{"compound": "orthorhombic HgPbS2", "space_group": "No. 26", "method": "GGA-PBEsol", "remark": "doubtful", "hole mass (harmonic mean over directions) [m_e]": 0.939}
{"compound": "Ca3SrTaNbO9", "space_group": "P3m1", "method": "r²SCAN+D3(BJ)", "remark": "doubtful", "hole mass (harmonic mean over directions) [m_e]": 1.877}
{"compound": "LaScV2O8", "space_group": "I-4m2", "method": "WC", "remark": "doubtful", "hole mass (harmonic mean over directions) [m_e]": 1.463}
{"compound": "orthorhombic Cd2BaS3", "space_group": "No. 71", "method": "GGA-PBEsol", "hole mass (harmonic mean over directions) [m_e]": 0.544}
{"compound": "monoclinic Ga4Ba2Te3Se5", "space_group": "No. 6", "method": "BEEF-vdW", "hole mass (harmonic mean over directions) [m_e]": 0.803, "energy of mixing from BaGa2Te4 and BaGa2Se4 in the Cccm structure [meV/atom]": 10.75}
{"compound": "tetragonal VLi2CsO4", "space_group": "No. 121", "method": "GGA-PBEsol", "remark": "doubtful", "hole mass (harmonic mean over directions) [m_e]": 1.349}
{"compound": "orthorhombic Ag2GeS2Te", "space_group": "No. 44", "method": "TASK", "hole mass (harmonic mean over directions) [m_e]": 0.301}
{"compound": "monoclinic HfKO3", "space_group": "No. 12", "method": "vdW-DF-cx", "remark": "doubtful", "hole mass (harmonic mean over directions) [m_e]": 3.663}